1. MnPTe₃ (space group C2/m): RPBE net magnetization 0.75 μB per atom
2. LuFe₂O₄ (space group R3̄m), NM calculation: DFT-PBE mean density of states in a window of roughly ±0.2 eV centred on EF 1.002 states/eV per atom